DFT results

β-Ga2O3, Al–Ti complex (Al_Ga–Ti_Ga), charge 0, spin 1/2, on the Ga site with 6 O at a mean 2.00 Å and the Ga site with 6 O at a mean 2.00 Å, about C1 symmetry, nucleus: Ga with 4 O at 1.83 to 1.87 Å, 3.44 Å from the atom with the most spin; DD-PBE0 on HSE06 geometries; quadrupole coupling eQVzz/h of ⁶⁹Ga 15.3 MHz; net spin on the atom (in its Voronoi cell) 0.001 electrons